First-principles data

* RbAgO(110) on LaSeF(0001): r2SCAN+rVV10 interfacial work of separation 0.65 J m⁻², shortest interatomic distance across the interface 2.19 angstrom, interface dipole (ID) -0.95 eV
* KZnF3(100) on ZrSiO4(110): r2SCAN+rVV10 interfacial work of separation 1.20 J m⁻², shortest interatomic distance across the interface 1.93 angstrom, interface dipole (ID) -1.23 eV
* C2/c LuNbO4(110) on P-4m2 HgCdTe2(100) [zincblende (110)]: r2SCAN+rVV10 interfacial work of separation 0.46 J m⁻², shortest interatomic distance across the interface 2.33 angstrom, interface dipole (ID) -0.87 eV
* NbAu2(10-11) on In2O3(110): r2SCAN+rVV10 (remark: this method failed a lab check: work of separation) interfacial work of separation 2.24 J m⁻²
* TaSe3(10-1) on PtSi(100): r2SCAN+rVV10 interfacial work of separation 0.73 J m⁻², shortest interatomic distance across the interface 2.36 angstrom, work function difference (TaSe3 minus PtSi) 0.09 eV
* R-3c Al2O3(01-12) on P212121 Ag2SiO3(010): r2SCAN+rVV10 interfacial work of separation 1.11 J m⁻², shortest interatomic distance across the interface 1.79 angstrom, interface dipole (ID) 0.30 eV
* TbMg(100) on CuCrO2(1-102): r2SCAN+rVV10 (remark: this method failed a lab check: work of separation) interfacial work of separation 2.85 J m⁻²
* Ta2O5(100) on Cu3VS4(110): r2SCAN+rVV10 interfacial work of separation 0.63 J m⁻², shortest interatomic distance across the interface 1.90 angstrom, interface dipole (ID) -0.10 eV
* Au(110) on Bi12SiO20(110): r2SCAN+rVV10 (remark: this method failed a lab check: work of separation) interfacial work of separation 0.74 J m⁻²
* Sb2Te(0001) on TlI(001): r2SCAN+rVV10 (remark: this method failed a lab check: work of separation) interfacial work of separation 0.28 J m⁻²
* I4/mmm Ba2PbO4(001) on R-3m GeSb2Te4(0001): r2SCAN+rVV10 interfacial work of separation 0.37 J m⁻², shortest interatomic distance across the interface 2.14 angstrom, interface dipole (ID) -1.44 eV
* I4/mmm Ba2ZnN2(001) on P4/nmm ThOTe(001): r2SCAN+rVV10 interfacial work of separation 0.71 J m⁻², shortest interatomic distance across the interface 3.72 angstrom, interface dipole (ID) -2.98 eV
* SiGe(110) on AlGaAs2(100) [zincblende (110)]: r2SCAN+rVV10 interfacial work of separation 2.33 J m⁻², shortest interatomic distance across the interface 2.39 angstrom, interfacial dipole step Δ_dip 0.42 eV
* Pm-3m HfIr3(100) on I-42m Ag2ZnSnS4(001): r2SCAN+rVV10 (remark: this method failed a lab check: work of separation) interfacial work of separation 2.60 J m⁻²
* CaCrO4(100) on GaGeTe(0001): r2SCAN+rVV10 interfacial work of separation 0.29 J m⁻², shortest interatomic distance across the interface 3.17 angstrom, interface dipole (ID) 0.55 eV
* Ni3Se2(01-12) on BaAgP(10-10): r2SCAN+rVV10 (remark: this method failed a lab check: work of separation) interfacial work of separation 1.41 J m⁻²